We ran r2SCAN's bands fitted to HSE06's (with spin-orbit coupling) on BaSrMgP2 (space group #36) (temperature: 900, bands: hse06, carriers: electrons, doping: 19) and found that its electronic band gap used (HSE06 hybrid functional, spin-orbit effects included) is 1.62 eV.
When ordered Cd0.5Zn0.5Te0.5Se0.5 (space group #160) is calculated with r2SCAN's bands fitted to HSE06's (with spin-orbit coupling), the electronic band gap used (HSE06 hybrid functional, spin-orbit effects included) is 1.45 eV.
We ran r2SCAN's bands fitted to HSE06's (with spin-orbit coupling) on Cd2ZnS3 (space group #44) and found that its electronic band gap used (HSE06 hybrid functional, spin-orbit effects included) is 2.39 eV.
When Cu2AlBS4 (space group #82) is calculated with r2SCAN's bands fitted to HSE06's (with spin-orbit coupling), the electronic band gap used (HSE06 hybrid functional, spin-orbit effects included) is 3.02 eV.
When Sc4C3 (space group #220) is calculated with r2SCAN's bands fitted to HSE06's (with spin-orbit coupling), the electronic band gap used (HSE06 hybrid functional, spin-orbit effects included) is 0.97 eV.
When Rb2ZrTe3 (space group #14) is calculated with r2SCAN's bands fitted to HSE06's (with spin-orbit coupling), the electronic band gap used (HSE06 hybrid functional, spin-orbit effects included) is 0.69 eV.
When LiGaSe2 (space group Pna21) is calculated with r2SCAN's bands fitted to HSE06's (with spin-orbit coupling), the electronic band gap used (HSE06 hybrid functional, spin-orbit effects included) is 3.08 eV.
We ran r2SCAN's bands fitted to HSE06's (with spin-orbit coupling) on CuVO3 (space group #2) (temperature: 600, bands: hse06, carriers: electrons, doping: 19) and found that its electronic band gap used (HSE06 hybrid functional, spin-orbit effects included) is 1.88 eV.
We ran r2SCAN's bands fitted to HSE06's (with spin-orbit coupling) on CdGaSbS (space group #160) and found that its electronic band gap used (HSE06 hybrid functional, spin-orbit effects included) is 0.74 eV.
We ran r2SCAN's bands fitted to HSE06's (with spin-orbit coupling) on AlTe (space group #194) and found that its electronic band gap used (HSE06 hybrid functional, spin-orbit effects included) is 1.84 eV.
When Al2BiAs (space group #122) is calculated with r2SCAN's bands fitted to HSE06's (with spin-orbit coupling), the electronic band gap used (HSE06 hybrid functional, spin-orbit effects included) is 1.14 eV.
When In2Te2S (space group Cc) (temperature: 600, bands: hse06, carriers: electrons, doping: 19) is calculated with r2SCAN's bands fitted to HSE06's (with spin-orbit coupling), the electronic band gap used (HSE06 hybrid functional, spin-orbit effects included) is 1.79 eV.